r2SCAN+rVV10 predicts that the (210) surface of Ba2HgTaO6 [Fm-3m] has a workfunction of 5.6 eV.
r2SCAN gives LiVS$_2$ (lithium vanadium disulfide) [P6$_3$/mmc, #194] a formation energy from the elements of -1.3 eV atom⁻¹.
the Bethe-Salpeter equation for an X-ray absorption spectrum (on r2SCAN's bands) gives C$_5$H$_8$ON$_2$F$_4$ [C2/c, #15] a Bethe–Salpeter N 1s photoabsorption cross section at the lowest-energy peak of 13.88 Mb.
HSE06+D3 predicts that Al$_2$AgP$_5$ [I$\bar{4}$2m, #121] has a formation energy from the elements of -0.3 eV atom⁻¹.
r2SCAN predicts that Ca$_3$CdO$_8$ [R$\bar{3}$, #148] has a formation energy from the elements of -1.7 eV atom⁻¹.
r2SCAN gives the (010) In$_2$MgCu$_2$S$_5$ surface [Cm, #8] a γ$_{surf}$ of 0.6 J/m².
r2SCAN predicts that W$_3$TiN$_4$ [Pm$\bar{3}$m, #221] has an rms electron velocity at the Fermi level of 6.75 10⁵ m/s, a plasma frequency ω$_p$ along a of 8.39 eV, a b-axis plasma frequency of 8.39 eV and a plasma frequency along the c axis of 8.39 eV.
r2SCAN+rVV10 gives GeSi$_2$ [I$\bar{4}$m2, #119] a K$_0$ of 91 GPa.
optB86b-vdW gives BiCd(OH)Te$_2$·5H$_2$O [Cm, #8] a formation energy from the elements of -0.9 eV atom⁻¹.
r2SCAN gives V$_7$SbO$_{20}$ [P1, #1] an ion-clamped dielectric constant of 7.16.
r2SCAN, of the electrons alone, at long wavelengths gives Hf$_3$Sc$_4$O$_{12}$ [P$\bar{1}$, #2] an optical birefringence of 0.032 and a refractive index of 2.113.
r2SCAN+rVV10 predicts that InPd [P2$_1$3, #198] has a magnetization M of 0.0 μB/atom.